DFT results

orthorhombic MnCoPdNi intermetallic [Pmm2], (110) surface, 6.4 Å film; revPBE; magnetization M 1.65 μ_B/atom
tetragonal scandium indium nitride Sc2InN3 [I4/mmm], neutral In antisite on the Sc site, 30-atom cell, from the pure elements; GGA-PBEsol (remark: doubtful: it includes the strain energy of another functional's geometry); E_f 4.41 eV
rhombohedral In4AlAs2Sb3 [R3m], (11-20) surface, 4.5 Å film; HSEsol; electron affinity χ 3.58 eV
orthorhombic Ga3As2Sb [Imm2], (010) surface, 12.3 Å film; SevenNet-0 (machine-learned potential); surface energy γ 0.56 J/m2
InScO3 [R32], neutral O vacancy (site 1 of 2), 40-atom cell, from the pure elements; GGA-PBE; E_f 3.86 eV
alpha-NiS [P63/mmc], (10-10) surface, 14.9 Å film; r²SCAN; density of states within about 0.2 eV of the Fermi energy 0.679 states/eV per atom
monoclinic Ge4Si [C2/m]; GGA-PBE; cell volume per atom 23.2 A^3/atom
tetragonal cobalt boride Co2B [I4/mcm], (101) surface, 6.4 Å film; LDA; magnetization M 0.63 μ_B/atom
wurtzite ZnSe [P63mc], (10-10) surface, 6.9 Å film; LDA; ionization potential 5.68 eV; vs lab value: ZnSe (F-43m): ionisation energy = 6.76 eV
monoclinic HfTiGeSi3 [C2], (100) surface, 8.6 Å film; LDA; surface energy γ 1.90 J/m2
orthorhombic NaO4Cl; SevenNet-0 (machine-learned potential); ΔEf -0.60 eV/atom; vs lab value: formation enthalpy = -385.7 kJ/mol
cubic cerium zirconium oxide Ce3ZrO8 [Pm-3m]; r²SCAN; ΔEf -3.68 eV/atom
PdAu [P-6m2], (11-20) surface, 7.0 Å film; GGA-PBEsol; electron work function 5.05 eV
monoclinic SnGeSi10 [Cm], neutral vacant Si site (site 8 of 10), 36-atom cell; GGA-PBE; calculated electronic gap between occupied and empty levels 0.000 eV
tetragonal rubidium nickel iron arsenide RbNiFeAs2 [I-4m2], (100) surface, 3.8 Å film; LDA (remark: doubtful: it includes the strain energy of another functional's geometry); surface energy γ 1.11 J/m2
CoCuAl2 [Cmmm]; LDA; wavenumber of the lowest-lying optical phonon at the Brillouin zone centre (negative if imaginary) -61.27 cm^-1
FeAu7 [I4/mmm], Cu substituting for Fe, 1 in 4; GGA-PBEsol; a-axis length 5.676 Å; lattice parameter c 8.206 Å; mean distance between the dopant and its 12 nearest neighbours 2.860 Å; relative change in volume per atom -0.185 %
monoclinic Bi2BrI5 [Cm], neutral native Bi interstitial, 24-atom cell; PBE+D3(BJ); maximum atomic displacement in the host lattice 1.931 Å
orthorhombic TaWMo intermetallic [Fmm2]; LDA (remark: doubtful: it includes the strain energy of another functional's geometry); ΔEf -0.08 eV/atom
tetragonal WSi2 [I4/mmm], (101) surface, 9.0 Å film; GGA-PBE; density of states within about 0.2 eV of the Fermi energy 0.448 states/eV per atom
orthorhombic zirconium titanium niobium nitride ZrTiNbN3 [Imm2], (010) surface, 4.4 Å film; GGA-PBEsol; density of states within about 0.2 eV of the Fermi energy 0.528 states/eV per atom
orthorhombic Ga2S2Se [Imm2]; GGA-PBE; a-axis length 3.751 Å; unit cell dimension b 11.63 Å; lattice parameter c 5.498 Å; density 3.912 g/cc; average nearest-neighbour interatomic distance 2.365 Å; smallest interatomic separation 2.363 Å
2H-MoS2 [P63/mmc], neutral Li at an interstitial site, 24-atom cell; GGA-PBE; calculated largest Eg near the Fermi energy 0.834 eV; calculated electronic gap between occupied and empty levels 0.000 eV
trigonal gallium indium nitride GaIn5N6 [P3m1], neutral vacant N site (site 6 of 6), 36-atom cell, from the pure elements; PET-OMat-S (machine-learned potential); E_f 1.64 eV